Calculated properties

[GGA-PBEsol] tetragonal La2LuSn (P4/mmm): phonon-limited resistivity at 300 K along the best direction = 63.50 μΩ cm, ratio of the highest to the lowest resistivity by direction = 1.13, phonon-limited resistivity at 77 K by Ziman's formula = 15.17 μΩ cm, rise of the phonon-limited resistivity with temperature at 300 K = 0.341 % per K, Drude lifetime of the electrons at 300 K = 5.4 fs, plasma energy in PBEsol = 3.61 eV
[r²SCAN] triclinic NbWO5(ClO2) (P-1): electronic permittivity = 4.55
[GGA-PBEsol] rhombohedral UScC2 (R-3m), wavelength: 633, thickness: 10: mean absorption of a small sphere in water from 400 to 700 nm = 12.2 μm² per μm³, mean absorption of a small sphere in water from 700 to 1350 nm = 5.8 μm² per μm³, mean ε2 of the transitions between bands from 800 to 2500 nm = 17.6
[r²SCAN] rhombohedral Nb3GaC2 (R3m): formation energy = -0.64 eV per atom
[a learned potential, on a structure that the potential relaxed and DFT didn't] tetragonal Li2Ca3C4 (I4/mmm): volume by a learned potential, on a structure that it relaxed and DFT didn't = 15.73 Å³ per atom, formation energy by a learned potential, on a structure that it relaxed and DFT didn't = -0.045 eV per atom, energy above rivals by a learned potential, on a structure that it relaxed and DFT didn't = 134 meV per atom
[a calculation of effective masses (r2SCAN on HSE06's structure, without spin-orbit coupling)] InAlTeO6 (P312): mean hole mass = 3.79 mₑ, density-of-states mass of the electrons = 0.25 mₑ, electron mass in the lightest direction = 0.25 mₑ, electron mass in the heaviest direction = 0.26 mₑ, density-of-states mass of the holes = 15.06 mₑ, hole mass in the lightest direction = 1.45 mₑ
[r²SCAN] orthorhombic Bi2Se3 (Pnnm): computed band gap = 1.20 eV; vs measured: Bi2Se3 (rhombohedral, R-3m): band gap = 0.3 eV (single crystal)
[r2SCAN+rVV10] orthorhombic K2PdAs2 (Cmcm): density = 4.05 g/cm³, energy above competing phases = -80 meV/atom, cohesive energy = 3.09 eV/atom
[r2SCAN+rVV10] hexagonal KNaSn (P63/mmc): volume = 31.1 Å³ per atom
[HSE] orthorhombic PbS (Cmcm): computed least direct gap = 1.68 eV; vs measured: PbS (rocksalt, Fm-3m): smallest direct gap = 0.41 eV (300 K, direct)
[isotropic Eliashberg theory in PBEsol] rhombohedral YTaC2 (R-3m): superconducting temperature by isotropic Eliashberg theory = 0.0 K
[r2SCAN+rVV10] K2SiO3 (Cmcm) (remark: without LO-TO splitting): highest zone-center phonon = 1028 cm⁻¹